Simulation summary

| Compound | Space group | Case | Functional | Remark | Result |
|---|---|---|---|---|---|
| Ga dangling bond back-bonded to three N atoms near the interface of Si3N4 on the polar faces of Al0.25Ga0.75N | - | 0.6 Å into the Al0.25Ga0.75N from interface 1, the metal face, (0001), of Al0.25Ga0.75N against Si3N4, total charge 0, reaction: Ga-H + H′2 → Ga-H′ + HH′ | HSE06 + transition-state theory with a kT/h prefactor | one path at one site in one model; the bonds that change differ from those named; not checked against measurements | log10 of the zero-point-corrected forward rate per second (at 125 °C) 1.2; log10 of the zero-point-corrected forward rate per second (at 400 °C) 6.2; log10 of the zero-point-corrected reverse rate per second (at 125 °C) 1.2; log10 of the zero-point-corrected reverse rate per second (at 400 °C) 6.2 |
| gaseous RuEt(CO)2 | - | name: dicarbonyl(ethyl)ruthenium | binary-encounter-Bethe (BEB) theory on Hartree-Fock orbitals with an ωB97M-V threshold | not checked against measurements; Hartree-Fock's electronic state may differ from DFT's | total electron-impact ionization cross section at 10 eV 0.208 Å²; total electron-impact ionization cross section at 12 eV 0.964 Å²; total electron-impact ionization cross section at 15 eV 2.31 Å²; total electron-impact ionization cross section at 20 eV 5.17 Å²; total electron-impact ionization cross section at 30 eV 10.1 Å²; total electron-impact ionization cross section at 50 eV 14.5 Å² |
| CH3N(CH2)CHC(CH2)O/δ-Ni2Si(100) (Ni-terminated, axes b < a < c) | - | - | rev-vdW-DF2 | - | shortest bond from adsorbate C to surface Ni 2.00 Å; shortest bond from adsorbate O to surface Si 1.76 Å; C-C bond length within the adsorbate 1.42 Å; C-O bond length within the adsorbate 1.39 Å; longest C-N bond length within the adsorbate 1.46 Å |
| beta-gallium sesquioxide | C2/m | vacancy-mediated Zr diffusion on the Ga sublattice, path: the lowest for long-range travel along one line, charge -2 | GGA-PBEsol | depends on the cell's size; not checked against measurements | migration barrier 2.24 eV |
| the reaction TiF3* → TiF2* + F* on Si-terminated C54-TiSi2(111) precovered with 8.8 Si per nm² | - | 1.36 nm² cell | rev-vdW-DF2 | this method missed its lab check on clean surfaces' barriers | activation barrier from the adsorbed reactant 0.55 eV; reverse activation barrier from the separately adsorbed products 0.67 eV; energy of the transition state less that on the clean surface, both relative to the gas 0.10 eV |
| tetragonal (P42/nmc) HfO2 with Al on 12.5% of the cation sites and compensating vacancies on 3.12% of the O sites, with the dopants clustered on neighbouring sites | - | supercell of Hf28Al4O62, σij = 0 for all components | r²SCAN | the same calculation in r2SCAN+rVV10 missed its lab check; the tetragonal cell is distorted, and is tetragonal only on average | mean static permittivity (at fixed strain) 26.7; lowest principal static permittivity (at fixed strain) 17.6; middle principal static permittivity (at fixed strain) 27.1; highest principal static permittivity (at fixed strain) 35.3 |
| MnP-type NiSi | Pnma | Sn on Si's site | r²SCAN | not checked against measurements | lowest principal value of the elastic dipole (positive if it expands the crystal) 9.8 eV; middle principal value of the elastic dipole (positive if it expands the crystal) 11.2 eV; highest principal value of the elastic dipole (positive if it expands the crystal) 12.2 eV |
| Si0.5Ge0.5(100)-(2×1), with one H on each dimer atom | - | etch step (*Si)2Si(OH)2 + H2O(g) → (*Si)Si(OH)3 + *SiH (H2O breaking the Si-Si back bond; once the site has reacted with 1 H2O), at the Si that starts bonded to O at 1.64, O at 1.65, Si at 2.36 and Si at 2.36 Å, whose 2.36 Å bond breaks, 1.22 nm² cell | HSE06-D3(BJ)//r2SCAN+rVV10 with a ωB97M-V cluster correction | not checked against measurements; one random arrangement of the alloy | adsorption energy before reaction (negative if bound) -0.49 eV; reaction energy (from the separated reactants to the product) -0.99 eV |
| the gas-phase reaction Ru(CO)5 → Ru(CO)4 + CO | - | - | a collision-limit estimate on ωB97M-V//PBE0-D3(BJ) with Lindemann falloff | not checked against measurements | log10 of an upper bound on the rate constant in s⁻¹ (300 °C, in 100 Pa of N2) 5.0 |
| dissociation of adsorbed Al(N(CH3)2)3I into adsorbed Al(N(CH3)2)3 and I on Al-terminated Al3Ta(110) | - | - | rev-vdW-DF2 | this method puts whole depositions too far uphill | reaction energy (each species adsorbed separately) -0.59 eV |
| Cd-doped rocksalt ZnO with 25% of the cation sites substituted | - | fully relaxed, single Zn36Cd12O48 SQS | HSE06 on r2SCAN+rVV10 geometries | this method missed its lab check | computed band gap (counting any defect levels) 1.9 eV |
| monoclinic hafnium(IV) oxide | P2_1/c | Li on the Hf site, spin magnetic moments of 1 and 0 μB in charge states -2 and -3, respectively | r²SCAN | one charge is never the lowest (negative U); from an extrapolated curve; such barriers missed their lab check, and real ones can be far lower | Marcus capture barrier (electron capture at charge -2) 2.16 eV |
| bixbyite diindium trioxide | Ia-3 | Os on the In site, ground-state structure at each charge state q | DD-r2SCAN | not checked against measurements | relaxation volume (charge +2, Fermi level at the valence band top) -3.1 Å³; relaxation volume (charge +2, Fermi level at the conduction band bottom) 8.3 Å³ |
| tantalum heminitride (Ta2N) | P-31m | interstitial Ni (Ni(i)) diffusion | r²SCAN | not checked against measurements | migration barrier (within the (001) plane) 2.10 eV; migration barrier (in all three dimensions) 3.02 eV; solution energy at the highest saddle (against bulk Ni) 5.37 eV |
| the product complex of the gas-phase reaction Al(CH3CH(CH3)O)(CH3)2 + Si(OH)(OSiH3)3 → Al(OSi(OSiH3)3)(CH3)2 + CH3CH(CH3)OH | - | singlet; second reactant: a molecular model of a lone silanol; surface modeled: silica | r2SCAN-D4//ωB97X-D3(BJ) | not checked against measurements | enthalpy at 298 K relative to the separated reactants -151.8 kJ/mol |
| pair of neutral B and Pt atoms in vacuum | - | ΔE = E_pair − ΣE_atom, lowest electronic state identified | scalar-relativistic LDA | not checked against measurements | interaction energy (0.2 Å apart) 6186.6 eV; interaction energy (0.25 Å apart) 3795.0 eV; interaction energy (0.3 Å apart) 2487.1 eV; interaction energy (0.35 Å apart) 1685.5 eV; interaction energy (0.4 Å apart) 1171.0 eV; interaction energy (0.45 Å apart) 834.7 eV |
| Ir(111) with one Ir atom 2.2 Å below the surface replaced by Ru | - | - | RPBE on rescaled rev-vdW-DF2 geometries | the same calculation in rev-vdW-DF2 missed its lab check on pure metals | substitution energy (Ru taken from solid Ru, Ir returned to solid Ir) -0.29 eV; segregation energy (from the like site 4.4 Å deep, negative if this site is favored) -0.12 eV |
| amorphous Ta2O5 surface bearing 4.7 OH groups per nm² | - | reaction [C4H9O3P]H* + Ru(EtCp)2 → [C4H9O3P]Ru(EtCp)* + EtCpH (Ru(EtCp)2 = bis(ethylcyclopentadienyl)ruthenium) at a full inhibitor layer of butylphosphonic acid (bound by BuPO3H2 + OH* → PC4H10O3* + H2O; 4.7 per nm²), less one molecule per cell,, 1.27 nm² periodic slab model | optB88-vdW//r2SCAN+rVV10 | not checked against measurements; one patch of a glass that a learned potential made; the reference layer relaxed to a lower form; the separated products may be too high; the slab has a lower form | reaction energy (from the separated reactants to the separated products) 1.64 eV |
| Al-doped rutile TiO2 with 1 Al replacing Ti and 1 interstitial H per 8 formula units | - | minimum-energy arrangement among those tried, (110) film, biaxial in-plane strain = 0%, P1, ideal rutile coordinate system with a ≤ b, monodomain, strain clamped, T = 0 K | r2SCAN+rVV10 with PBEsol's Born charges and ε∞ | this method missed its lab check; seems to include a switch that may be irreversible; the cell is polar, so this may be a frozen ferroelectric's response; r2SCAN+rVV10 missed a lab check of how strain shifts anatase's soft mode; undoped rutile TiO2 comes out much too soft | polarization induced by 1 MV/cm (normal to the film, in the softer sense) 17.44 μC/cm²; energy density stored at 1 MV/cm (normal to the film, in the softer sense) 7.90 J/cm³ |
| wurtzite aluminium nitride | - | Cd on the Al site, q = -1 | PBEsol (partly with r2SCAN force constants) + T-matrix | not checked against measurements; the defect's scattering is probably a little low; a weak resonance can come from the cell's size; from a small supercell, whose images affect the defect strongly | resonant phonon-scattering frequency 3.2 THz |
| gas-phase reaction Sc(OMe)3 + NH3 → Sc(NH2)(OMe)2 + MeOH | - | - | CCSD(T)//PBE0-D3(BJ) | not checked against measurements; the saddle lies below the separated products; the reactants first form a complex; the barrier from the reactants' complex may be much higher | activation enthalpy at 298 K (one step, from separated reactants) -30.9 kJ/mol |
| bare monoclinic ZrO2(-111) | - | surface Zr atom (bonded to 5 O, and to Cl of the adsorbate; 0.8 Å below the adsorbate-free surface's top heavy atom) beside reacted AlCl3 (split into AlCl2 (on O and Zr) and Cl (on Zr)), coverage 0.75 per nm² | r2SCAN+rVV10 | other products may be lower | shortest bond length Zr-O 1.93 Å; longest bond length Zr-O 2.32 Å; bond length Zr-Cl (to the adsorbate) 2.89 Å |
| pair of neutral Hf and Pt atoms in vacuum | - | lowest state found, classical two-body scattering using the repulsive portion of V(R), COM collision energy | scalar-relativistic r2SCAN | not checked against measurements | momentum-transfer cross section (at 100 eV) 5.15 Å²; momentum-transfer cross section (at 300 eV) 3.53 Å²; momentum-transfer cross section (at 1000 eV) 2.15 Å²; momentum-transfer cross section (at 3000 eV) 1.28 Å² |
| polar Pca2₁ ZrO2 containing Sc on 6.25% of cation sites together with compensating O-site vacancies on 1.56% of O sites | - | (001)-oriented film at 0% epitaxial strain, biaxial, one Zr30Sc2O63 special quasirandom structure, uniform switching through the t-phase | GGA-PBEsol | the same calculation in r2SCAN+rVV10 missed its lab check; real films switch at far lower fields | intrinsic coercive field from the path's steepest slope (forward) 8.4 MV/cm; intrinsic coercive field from the path's steepest slope (backward) 7.8 MV/cm |
| amorphous InGaZnO4 of low density (5.53 g/cm³) | - | In atom (bonded to 5 O; to 4 O without the defect; 3.88 Å from the defect) at interstitial H (charge -1; as a hydroxyl; nearest metals Zn at 2.3 Å, In at 2.6 Å, Zn at 2.9 Å, In at 2.9 Å and Ga at 2.9 Å) | r²SCAN | not checked against measurements; a learned potential made the glass; metals trap two of the electrons, and in HSE06 such forms are almost never as stable as charge +1; without the cell's charged background, about 0.2 eV higher per unit of positive charge; with the core hole its sign may differ | initial-state In 1s binding-energy shift (relative to its element's mean in the defect-free film) -0.11 eV; initial-state In 1s binding-energy shift (relative to the same atom without the defect) -0.28 eV |
| H* + RuH2* → H2* + RuH* on Ru/Si-terminated CsCl-type RuSi(110) | - | - | rev-vdW-DF2 | this method missed its lab check; the path may rise further; only an estimate, as no saddle converged | activation barrier from the separately adsorbed reactants 0.60 eV |
| an isolated pair of neutral Zr and Sb atoms | - | lowest electronic state found, relative to the separate atoms | scalar-relativistic ωB97M-V | not checked against measurements | interaction energy (2.4 Å apart) -1.960 eV |
| indium mononitride (InN) | P6_3mc | Mn substituting for In at the I1 intrinsic stacking fault on (0001), q = -1 | r²SCAN | the charge may not stay on the guest | Bader charge of Mn (on the site nearest the fault plane) 1.39 e; distance from Mn to its nearest atom (on the site nearest the fault plane) 2.079 Å; Bader charge of Mn (far from the fault) 1.39 e; distance from Mn to its nearest atom (far from the fault) 2.069 Å |
| the gas-phase dissociation SiH(NHtBu) → Si(NHtBu) + H | - | - | ωB97M-V//ωB97X-D3(BJ) | not checked against measurements | bond dissociation energy at 0 K 3.26 eV |
| gas-phase reaction MoCl5 + Si(O)(OSiH3)2 → Mo(OSiCl(OSiH3)2)Cl4 | - | second reactant: a molecular model of a silanone, which is an Si=O; surface modeled: silica | ωB97X-D3(BJ) | - | Hirshfeld charge on the Mo in the product 0.75 e; Hirshfeld charge on the Si at the reaction site in the product 0.56 e |
| amorphous 3:1:2 indium-gallium-zinc oxide | - | O atom (bonded to 2 In and 1 Ga; 3.00 Å from the defect) at interstitial H (charge +1; as a hydroxyl; nearest metals Zn at 2.3 Å, Zn at 2.3 Å, In at 2.6 Å, In at 2.9 Å and In at 3.0 Å) | r²SCAN | such values missed their lab check; a learned potential made the glass | quadrupole coupling C_Q of ¹⁷O 4.88 MHz; field-gradient asymmetry η 0.37 |
| reaction Sc(acac)2* → Sc(acac)* + acac* on Sc/Si-terminated ScSi(010) (axes c < a < b) | - | acac: acetylacetonate | optB88-vdW//rev-vdW-DF2 | this method puts whole depositions too far uphill; the program warned about an electronic state | reaction energy (each species adsorbed separately) 1.95 eV |